Calculated properties

1. Hg4Se2STe (Amm2): Stillinger-Weber (force field) S-wave velocity of the polycrystalline material 1.490 km s⁻¹, elastic-constant Debye temperature TD 162.9 K
2. Cd4ZnSe2Te3 (R3m): DFT (r2SCAN) atomic volume 31.3 Å³/atom
3. Br6InMgRb (P312, trigonal): hybrid DFT (HSE06) atomic volume 36.3 Å³/atom
4. FeNi5 (P-6m2, hexagonal): DFT (PBEsol) magnetization M 0.93 Bohr magnetons per atom